DFT results

compound & space group & functional & remark & bulk modulus [GPa] & lab value \\
\hline
CaGaPt & P6$_3$/mmc & SevenNet-l3i5 (machine-learned potential) & - & 60 & - \\
Ti3Ir2PdAl3 & P-62m & SevenNet-l3i5 (machine-learned potential) & - & 163 & - \\
Ag$_3$Al$_5$ & P4mm & DFT-PBEsol & - & 100 & - \\
PbSiSn & P$\bar{3}$m1 & DFT (LDA) & - & 44 & - \\
Ca$_5$MgSSe$_5$ & Cm & DFT-PBEsol & - & 55 & - \\
CHfNbSn & P6$_3$mc & DFT-PBEsol & - & 164 & - \\
Au2InGaO4 & P-6m2 & DFT-PBEsol & - & 150 & - \\
Na2MoO2Se2 & C2/c & SevenNet-l3i5 (machine-learned potential) & doubtful: it relaxed to a cell whose proportions differ from the given one's by over 8% & 21 & - \\
AlNiRuTi & F$\bar{4}$3m & DFT-PBEsol & - & 203 & - \\
BrCaO$_6$Rh & P312 & DFT-PBEsol & - & 106 & - \\
FeKO$_6$Sc$_2$ & R$\bar{3}$ & DFT-PBEsol & - & 105 & - \\
magnesium orthogermanate & Cmc2$_1$ & rigid-ion Morse (force field) & - & 174 & Mg2GeO4 (phase not stated): bulk modulus = 179 GPa \\
Rh$_3$Sn$_2$Sr & P6mm & PET-OMat-S (machine-learned potential) & - & 106 & - \\
BeMg$_3$SeTe$_3$ & Pmm2 & DFT-PBEsol & - & 44 & - \\
AuInMg & F$\bar{4}$3m & DFT-HSE06 & - & 69 & - \\
ordered PtPdTe₃Se₀.₅S₀.₅ & #8 & rVV10 & - & 58 & - \\